Computed values

[PBEsol on HSE06 geometries] alpha-quartz silica, As_Si–C_O, charge 0, spin 1/2, about C1 symmetry: integrated spin density summed over all As sites = 0.03 electrons, integrated spin density summed over all C sites = 0.67 electrons, integrated spin density summed over all O sites = 0.25 electrons, integrated spin density summed over all Si sites = 0.05 electrons
[hybrid DFT (HSE06)] zinc-blende gallium arsenide, N_As–Va_Ga, charge -1, spin 1, about Cs symmetry: integrated spin density summed over all As sites = 1.70 electrons, integrated spin density summed over all Ga sites = 0.29 electrons, integrated spin density summed over all N sites = 0.01 electrons
[PBEsol on HSE06 geometries] diamond cubic silicon (Fd-3m), As_Si–Pt_Si, charge -1, spin 1, about C3v symmetry (remark: the ground state is unsure; sensitive to the k-mesh): integrated spin density summed over all As sites = 0.03 electrons, integrated spin density summed over all Pt sites = 0.25 electrons, integrated spin density summed over all Si sites = 1.72 electrons
[DD-PBE0 on HSE06 geometries] beta-silicon nitride, As_N, charge -1, spin 1/2, on the N site with 3 Si at a mean 1.74 Å, about C1 symmetry (remark: this charge is never the stable one): integrated spin density summed over all As sites = 0.01 electrons, integrated spin density summed over all N sites = 0.36 electrons, integrated spin density summed over all Si sites = 0.63 electrons